Mg2 O3 Zn1 (P-3m1) by r²SCAN -> calculated lowest direct band-gap energy E_dir 3.978 eV
Cd2 Mg1 S2 Se1 (P3m1), in the unit cell of MgZn2S2Se by PBE -> calculated lowest direct band-gap energy E_dir 1.459 eV